RPBE predicts that Cl grain-boundary diffusion in the Σ = 11 (113)[1-10] symmetric tilt GB of FCC Ir (remark: the same calculation in r2SCAN missed its lab check) has a relative energy of substitutional Cl, referenced to the most stable Cl state there of 0.00 eV and a relative energy of the substitutional Cl–vacancy pair on Ir sites, referenced to the most stable Cl state there of 0.00 eV.

r²SCAN ΔSCF on r²SCAN+rVV10 geometries predicts that a Cl atom (bonded to Cl, and to Zr of the surface) of intact adsorbed Cl2 on bare monoclinic ZrO2(-111) (coverage 0.75 per nm²) (remark: its lab check passed, but had no case like this; at best metastable, as a reacted form is lower; less sure, as electrons probably drifted into a level that the hole pulls down) has an EB(Cl 2p3/2) (adsorbate-free surface E_vac = 0, calibrated to one experimental line) of 206.09 eV.

PBEsol on HSE06 geometries predicts that substitutional Ge on the Al site complexed with substitutional C on the O site in alpha-Al2O3 [No. 167] (charge +1, spin 1, about C1 symmetry, nucleus: O with 4 Al at 1.86 to 2.00 Å, 2.68 Å from the atom with the most spin) has an isotropic part of the ¹⁷O hyperfine tensor of -10.9 MHz, an electron–nuclear dipolar coupling constant T for ¹⁷O (A∥ = A_iso + 2T) of -4.22 MHz, a ¹⁷O quadrupolar coupling constant CQ of 2.05 MHz and a net spin within the atom's Voronoi cell of 0.052 electrons.

r²SCAN predicts that an O atom (of a hydroxyl; neighbours In at 2.10 Å (which has 5 O), Zn at 2.26 Å (5 O), In at 2.28 Å (5 O); H at 0.990 Å; 0.99 Å from the defect) at an O vacancy holding two H (charge +2; as one H on metal and a hydroxyl; the missing O was bonded to 3 In and 1 Zn; nearest metals In at 2.2 Å, In at 2.4 Å, Zn at 2.5 Å, In at 3.1 Å and In at 3.2 Å) in amorphous 1:3:6 indium-gallium-zinc oxide (remark: not checked against measurements; a learned potential made the glass; without the cell's charged background, about 0.2 eV higher per unit of positive charge; with the core hole its sign may differ) has an O 1s XPS binding energy shift (initial-state approximation) referenced to the mean of all O sites in the defect-free film of 0.71 eV and an initial-state O 1s core-level binding energy shift relative to the same atom in the defect-free structure of 1.24 eV.

rev-vdW-DF2 predicts that MoO2Br2* → MoOBr2* + O* on Cl-precovered, Si-terminated Mo3Si(110) (7.4 Cl/nm²) (slab area 1.35 × 10⁻¹⁴ cm² per cell) (remark: this method missed its lab check on clean surfaces' barriers; the saddle has no imaginary mode on a rigid slab; the layer rearranges into a higher form than its reference, and a lower one may exist) has a saddle-point energy with respect to the gaseous reactant of -0.68 eV.

r²SCAN + T-matrix and Boltzmann transport gives Pb on Ga's site in β-Ga2O3 [C2/m] (octahedral Ga site, charge +1, no free-carrier scattering, averaged over directions) (remark: this method missed its lab check on dopants that give free carriers; the defect's scattering is probably a little low) a phonon thermal conductivity at room temperature and a defect density of 1 × 10¹⁷ cm⁻³ of 18.7 W/(m·K), a lattice thermal conductivity at room temperature for a defect concentration of 1 × 10¹⁸ cm⁻³ of 18.6 W/(m·K), a phonon thermal conductivity at room temperature and a defect density of 1 × 10¹⁹ cm⁻³ of 17.8 W/(m·K), a lattice contribution to the thermal conductivity at room temperature with 1 × 10²⁰ defects per cm³ of 14.0 W/(m·K) and a lattice thermal conductivity at room temperature for a defect concentration of 1 × 10²¹ cm⁻³ of 7.50 W/(m·K).

r²SCAN on HSE06 geometries predicts that Mg on Hf's site next to W on Hf's site in monoclinic HfO2 [P21/c] (charge +1, spin 1/2, about C1 symmetry, nucleus: O with 1 Mg at 2.01 Å and 2 Hf at 2.01 to 2.05 Å, 2.75 Å from the atom with the most spin) (remark: this charge is never the stable one; in a test radical the isotropic part was over 25% off the all-electron value) has an isotropic part of the ¹⁷O hyperfine tensor of -9.41 MHz and an electron–nuclear dipolar coupling constant T for ¹⁷O (A∥ = A_iso + 2T) of -8.00 MHz.

PBEsol predicts that SiO2(101)-supported Pd_3 (α-cristobalite phase, 2.4 –OSiMe3 and 2.4 –OH per nm² of surface) (unreacted adsorbed state) (remark: the same calculation in r2SCAN+rVV10 missed its lab check; may include a change of the surface itself; an atom lies within the surface; rests on an intact structure that is metastable against reacting with the surface; the flat form isn't level) has a total energy difference, heaped or upright configuration minus flat-lying configuration of 0.24 eV.

rev-vdW-DF2 gives CH2OH adsorbed on Ru(0001) precovered with 2.9 tmm per nm² (1.02 nm² cell, tmm: trimethylenemethane) a Bader charge on the adsorbate (net) of -0.33 e, a ΔΦ_ads of -0.01 eV and a maximum harmonic vibrational wavenumber of the adsorbate of 3492 cm⁻¹.

HISS predicts that an O vacancy with added 2 Cl near the interface of SiO2 on Si(001) (model 2) (0.8 Å into the Si from interface 1) (remark: one site in one model; includes a wider rearrangement of the stack; not checked against measurements) has an energy required to remove 2 Cl as free atoms, with the charge staying at 0 of 5.30 eV, a binding energy relative to 2 free Cl atoms (positive if bound), Fermi level at the VBM of Si of 5.30 eV, a dissociation energy into 2 free Cl atoms, Fermi level at midgap of Si of 5.30 eV and an energy gained on binding 2 isolated chlorine atoms, Fermi level at the CBM of Si of 5.30 eV.

r²SCAN+rVV10//rev-vdW-DF2 gives Ni(CH2CHCH2)Cp adsorbed on Si-terminated NiSi2(111) precovered with 15.6 Ni per nm² (slab area 1.15 × 10⁻¹⁴ cm² per cell) (remark: the same calculation in rev-vdW-DF2 missed its lab check on clean surfaces; it binds differently on the clean surface) a shift in adsorption energy vs. the clean surface (positive if weaker) of -0.88 eV.

LAK on r²SCAN geometries gives an O atom (bonded to 2 Ga and 1 Zn; 3.20 Å from the defect) at an O vacancy holding one H (charge +1; as H on metal; the missing O was bonded to 2 Ga and 1 Zn; nearest metals Zn at 1.9 Å, Ga at 2.0 Å, Ga at 2.5 Å, Ga at 3.1 Å and Ga at 3.2 Å) in amorphous ternary oxide containing gallium and zinc in a mole ratio of 2 to 1 (remark: such values missed their lab check; a learned potential made the glass; the sign means little, as η is near 1) a C_Q(¹⁷O) of 4.80 MHz.